Task: estimate the r²SCAN result for Sc2N (R-3m, rhombohedral).
Answer: r2SCAN London penetration depth λL in the clean limit, including any SOC correction 66 nm, intrinsic coherence length ξ0 (r²SCAN, SOC-corrected where applicable) 761 nm, λ⟨ω²⟩ (r2SCAN, with any SOC correction) 547 meV² and logarithmic moment ω_log of the Eliashberg spectral function at the r2SCAN level, after any spin-orbit correction 32.1 meV

Q: What does r²SCAN give for Pd4S (P-421c, tetragonal)?
A: The r2SCAN London penetration depth λL in the clean limit, including any SOC correction is 86 nm, the intrinsic coherence length ξ0 (r²SCAN, SOC-corrected where applicable) is 2880 nm, the λ⟨ω²⟩ (r2SCAN, with any SOC correction) is 107 meV² and the logarithmic moment ω_log of the Eliashberg spectral function at the r2SCAN level, after any spin-orbit correction is 13.3 meV.

Task: estimate the r²SCAN result for PdBe2 (Pnma, orthorhombic).
Answer: r2SCAN London penetration depth λL in the clean limit, including any SOC correction 40 nm, intrinsic coherence length ξ0 (r²SCAN, SOC-corrected where applicable) 2067 nm, λ⟨ω²⟩ (r2SCAN, with any SOC correction) 557 meV² and ωln 27.5 meV

Q: What does r²SCAN give for LaFeSi3 (I4mm)?
A: The r2SCAN London penetration depth λL in the clean limit, including any SOC correction is 66 nm, the intrinsic coherence length ξ0 (r²SCAN, SOC-corrected where applicable) is 3887 nm, the λ⟨ω²⟩ (r2SCAN, with any SOC correction) is 258 meV² and the logarithmic moment ω_log of the Eliashberg spectral function at the r2SCAN level, after any spin-orbit correction is 23.5 meV.

Q: What does r²SCAN give for Ti3C2N (Immm)?
A: The r2SCAN London penetration depth λL in the clean limit, including any SOC correction is 43 nm, the intrinsic coherence length ξ0 (r²SCAN, SOC-corrected where applicable) is 1265 nm, the λ⟨ω²⟩ (r2SCAN, with any SOC correction) is 1125 meV² and the logarithmic moment ω_log of the Eliashberg spectral function at the r2SCAN level, after any spin-orbit correction is 45.8 meV.